First-principles data

Q: What does ωB97M-V//r2SCAN+rVV10 give for SF4 adsorbed on α-cristobalite SiO2(101) with 4.9 × 10¹⁴ single silanols per cm² (non-dissociative adsorption, θ = 0.61 nm⁻²) (remark: the same calculation in r2SCAN+rVV10 missed its lab check)?
A: The binding energy to the surface (negative if bound) is -0.50 eV.

Task: estimate the rev-vdW-DF2 result for N2 adsorbed on Ir(111) precovered with 13.6 F per nm² (1.03 nm² cell) (remark: this method missed its lab check on clean surfaces).
Answer: ΔE_ads (negative for stable adsorption) -1.02 eV and ΔΔE_ads vs. clean surface (positive = weaker binding) -0.39 eV

Q: What does RPBE-D3//r2SCAN+rVV10 give for CoCp(CO)2 adsorbed on Ge(100)-(2×1), with one H on each dimer atom (coverage 0.78 per nm², intact) (remark: not checked against measurements)?
A: The binding energy to the surface (negative if bound) is -0.41 eV.

Task: estimate the rev-vdW-DF2 result for SiBr3CH3 adsorbed on Si-terminated t-MoSi2(112) (remark: this method missed its lab check).
Answer: ΔE_ads (negative for stable adsorption) -0.54 eV and formation energy ΔE_f with respect to gaseous CH4, SiH4, HBr and H2 -2.78 eV

Q: What does ωB97M-V//r2SCAN+rVV10 give for atomic F adsorbed on fluorinated anatase TiO2(101), with 5.2 terminal F and 5.2 bridging F per nm² (θ = 0.86 nm⁻²) (remark: not checked against measurements)?
A: The binding energy to the surface (negative if bound) is -0.38 eV and the adsorption energy with respect to 1/2 F2(g) is 0.44 eV.

Q: What does RPBE-D3//r2SCAN+rVV10 give for Zr(OtBu)4 adsorbed on hydroxylated α-Al2O3(0001), with 15.3 bridging OH per nm² (non-dissociative adsorption, θ = 0.73 nm⁻²) (remark: not checked against measurements)?
A: The binding energy to the surface (negative if bound) is -1.23 eV.

Q: What does r2SCAN+rVV10//rev-vdW-DF2 give for atomic F on Si-precovered Mo(110) (14.3 Si/nm²) (slab area 1.12 × 10⁻¹⁴ cm² per cell) (remark: the same calculation in rev-vdW-DF2 missed its lab check on clean surfaces)?
A: The ΔE_ads (negative for stable adsorption) is -5.13 eV and the ΔΔE_ads vs. clean surface (positive = weaker binding) is 0.01 eV.

Task: estimate the HSE06-D3//r2SCAN+rVV10 result for C2H4 adsorbed on bare monoclinic ZrO2(-111) (coverage 0.75 per nm², intact).
Answer: binding energy to the surface (negative if bound) -0.66 eV

Q: What does r2SCAN+rVV10 give for HF on fluorinated monoclinic HfO2(-111) with 18.3 F/nm² (non-dissociative adsorption, θ = 0.76 nm⁻²) (remark: not checked against measurements; the surface is metastable, as it has a lower form; a bond of the surface opens)?
A: The binding energy to the surface (negative if bound) is -0.82 eV.

Task: estimate the RPBE//rev-vdW-DF2 result for NHNH on F-precovered Rh(111) (11.9 F/nm²) (slab area 1.01 × 10⁻¹⁴ cm² per cell) (remark: the same calculation in rev-vdW-DF2 missed its lab check on clean surfaces).
Answer: ΔE_ads (negative for stable adsorption) -1.50 eV and ΔΔE_ads vs. clean surface (positive = weaker binding) -0.42 eV

Task: estimate the rev-vdW-DF2 result for methyl alcohol adsorbed on an uncovered cobalt (0001) surface (non-dissociative adsorption, θ = 1.19 nm⁻²) (remark: the same calculation in r2SCAN+rVV10 missed its lab check).
Answer: binding energy to the surface (negative if bound) -0.57 eV

Q: What does r2SCAN+rVV10 give for GeH4 at the mono-H-terminated Si(110) surface, one H per topmost Si (non-dissociative adsorption, θ = 0.80 nm⁻²) (remark: not checked against measurements)?
A: The binding energy to the surface (negative if bound) is -0.15 eV.

Q: What does rev-vdW-DF2 give for atomic chlorine on Ru(0001) precovered with a monolayer of H at fcc hollow sites (θ = 0.99 nm⁻²) (remark: not checked against measurements)?
A: The binding energy to the surface (negative if bound) is -2.40 eV and the adsorption energy with respect to 1/2 Cl2(g) is -0.99 eV.

Task: estimate the rev-vdW-DF2 result for GaMe3 adsorbed on bare C54-TiSi2(001) (coverage 0.64 per nm², intact) (remark: not checked against measurements; the thin slab distorts; the surface is metastable, as it has a lower form; at best metastable, as a reacted form is lower in r2SCAN+rVV10).
Answer: binding energy to the surface (negative if bound) -1.39 eV

Q: What does ωB97M-V//r2SCAN+rVV10 give for acetic acid adsorbed on GaN(0001), with NH2 on three in four of the top Ga atoms and NH3 on the rest (non-dissociative adsorption, θ = 0.95 nm⁻²) (remark: not checked against measurements; the slab has an unscreened polarization field; at best metastable, as a reacted form is lower in r2SCAN+rVV10)?
A: The binding energy to the surface (negative if bound) is -0.57 eV.

Task: estimate the ωB97M-V//r2SCAN+rVV10 result for H2S adsorbate on a hydroxylated Y2O3(111) surface (bixbyite structure) with a bridging OH coverage of 3.1 per nm² (non-dissociative adsorption, θ = 0.52 nm⁻²) (remark: not checked against measurements; at best metastable, as a reacted form is lower in r2SCAN+rVV10).
Answer: binding energy to the surface (negative if bound) -0.53 eV